formula; space group; case; method; remark; result
cubic RhAl; Pm-3m; dissolved Sb, element-rich limits at μi = μi(pure element) or where a vacancy formation energy reaches zero, other compounds neglected; optB86b-vdW on r2SCAN geometries; "the same calculation in r2SCAN missed its lab check; may not be converged with the cell's size; this route is in doubt"; "activation energy for Rh-vacancy-mediated diffusion at equilibrium under Rh-rich conditions, referenced to the most stable site 8.52 eV; activation energy for Rh-vacancy-mediated diffusion at equilibrium under Al-rich conditions, referenced to the most stable site 3.33 eV"
orthorhombic RhSi; Pnma; dissolved Fe, element-rich limits at μi = μi(pure element) or where a vacancy formation energy reaches zero, other compounds neglected; DFT (r2SCAN); "this method missed its lab check; this route is in doubt"; "activation energy for Rh-vacancy-mediated diffusion at equilibrium under Rh-rich conditions, referenced to the most stable site 6.19 eV; activation energy for Rh-vacancy-mediated diffusion at equilibrium under Si-rich conditions, referenced to the most stable site 3.96 eV"